Simulation summary

crystal; symmetry; case; method; remark; result
Rh₂CuTi₃; Cmmm; -; r²SCAN; -; atomic volume 14.6 Å³/atom
GeBi2Se4; R-3m; -; GFN1-xTB (tight binding); -; incompressibility 56 GPa
Li2ScBS4; I-4; -; MACE-MPA-0+D3(BJ) (machine-learned potential); -; atomic volume 18.3 Å³/atom
Ga7As6P; I-4m2; -; GGA-PBEsol; -; average electron effective mass 0.04 m_0
CrNi2PtN; P4/mmm; -; r²SCAN; -; "density ρ 11.16 g/cm³; mean NN distance 2.074 Å; mean separation ⟨d⟩ between nickel and its 2 closest neighbors 1.915 Å; mean separation ⟨d⟩ between chromium and its 2 closest neighbors 1.918 Å"
TaSi2; Fddd; -; r²SCAN; -; D(E) averaged from about 0.2 eV below to about 0.2 eV above EF 0.235 states/eV per atom
Ga₂AlN₂As; P3m1; constrained to the Ga₂AlN₂P lattice; GGA-PBEsol; without LO-TO splitting; highest optical phonon frequency at Γ 648 cm⁻¹
SrCa₂AgN; P4/mmm; -; GGA-PBEsol; -; wavenumber of the lowest-lying optical phonon at the Brillouin zone centre (negative if imaginary) 51.68 cm⁻¹
Sr₂CuInO₃Se; P4/nmm; -; HISS+SOC; -; average electron effective mass 0.27 m_0
PdAl₂; Fm3̄m; -; r²SCAN; -; atomic volume 17.1 Å³/atom
Li₄CaP₂; R3̄m; -; PET-OMat-S+D3(BJ) (machine-learned potential); without LO-TO splitting; highest optical phonon frequency at Γ 511 cm⁻¹
InGa₄P₄Sb; R3m; -; GGA-PBEsol; -; ΔEf -0.26 eV atom⁻¹